DFT results

CaNi$_{4}$Sn$_{2}$ (I4/mcm) by DFT (r2SCAN) -> lattice constant a 7.646 Å, lattice constant c 7.783 Å
random diamond-cubic Si0.833Ge0.167 alloy by DFT (r2SCAN) -> lattice constant a 5.478 Å, mean Ge-Ge bond length 2.438 Å, mean Ge-Si bond length 2.396 Å, mean Si-Si bond length 2.360 Å
layered hexagonal phase of AlN containing calcium at 8.33% and silicon at 8.33% of the cation sites, constrained to stay flat, fully relaxed, single Al$_{40}$Ca$_{4}$Si$_{4}$N$_{48}$ SQS by DFT (r2SCAN) (remark: not checked against measurements) -> lattice constant a 3.344 Å, lattice constant c 4.187 Å
Ca$_{2}$MgPt$_{2}$ (Immm) by DFT-PBEsol -> lattice constant a 4.2991 Å, lattice constant b 5.7719 Å, lattice constant c 8.6694 Å
halite-structured Al$_{0.67}$Sc$_{0.33}$N with a cation-site Mg occupancy of 12.5% and compensating nitrogen vacancies making up 4.17% of the N sublattice, fully relaxed, single Al$_{26}$Sc$_{16}$Mg$_{6}$N$_{46}$ SQS by DFT (r2SCAN) (remark: not checked against measurements) -> lattice constant a 4.271 Å
a (001) superlattice of rock-salt MgO and BeO, 2 and 1 cation planes in turn, stress-free, space group Cmc21, pseudocubic axes a ≤ b by DFT (LDA) (remark: not checked against measurements; the rock-salt cell is probably only metastable; functionals give different forms of the rock-salt cell; functionals give different space groups) -> lattice constant a 4.241 Å, lattice constant b 4.266 Å, lattice constant c 3.796 Å, volume per formula unit 17.17 Å³
polar Pca2₁ phase of Hf$_{0.5}$Zr$_{0.5}$O$_{2}$ with 18.8 cat.% Gd and compensating vacancies on 4.69% of O sites, fully relaxed, single Hf$_{13}$Zr$_{13}$Gd$_{6}$O$_{61}$ SQS by r2SCAN+rVV10 (remark: not checked against measurements; the polar phase is strongly distorted; a more distorted form of the stress-free polar phase is lower) -> lattice constant a 5.253 Å, lattice constant b 5.141 Å, lattice constant c 5.151 Å
In-substituted rutile TiO$_{2}$ (8-f.u. supercell, 2 In_Ti, 1 oxygen vacancy), Imm2 symmetry, lowest in energy of the configurations tested, relaxed at zero stress, axes as in ideal rutile (a ≤ b) by r2SCAN+rVV10 (remark: not checked against measurements) -> lattice constant a 4.675 Å, lattice constant b 4.675 Å, lattice constant c 3.084 Å, volume per formula unit 33.63 Å³, largest deviation of a cell angle from 90° 3.9 degrees
polar orthorhombic (Pca21) HfO2 with Ce on 6.25% of the cation sites, with the dopants filling adjacent cation planes in turn, normal to the polar phase's b axis, stress-free, Hf30Ce2O64 cell by DFT-PBEsol -> lattice constant a 5.248 Å, lattice constant b 5.046 Å, lattice constant c 5.068 Å
perovskite cell of 8 CaTiO$_{3}$ units with co-substitution of 2 Ca by La and 2 Ti by Al, SG P1, 1 SQS cell, unstressed, pc axes a ≤ b ≤ c by DFT (LDA) (remark: not checked against measurements) -> lattice constant a 3.766 Å, lattice constant b 3.766 Å, lattice constant c 3.777 Å, volume per formula unit 53.58 Å³
w-AlN with 12.5% of the cation sites occupied by Mg and 12.5% by Zr (dopants in every other c-plane only), Al$_{36}$Mg$_{6}$Zr$_{6}$N$_{48}$ periodic cell, no epitaxial constraint, relaxed lattice by DFT (r2SCAN) (remark: not checked against measurements) -> lattice constant a 3.203 Å, lattice constant c 5.074 Å
polar orthorhombic (Pca21) ZrO$_{2}$ with Sc on 3.12% of the cation sites and Ta on 3.12% of the cation sites, fully relaxed, single Zr$_{30}$ScTaO$_{64}$ SQS by DFT-PBEsol (remark: not checked against measurements) -> lattice constant a 5.251 Å, lattice constant b 5.043 Å, lattice constant c 5.065 Å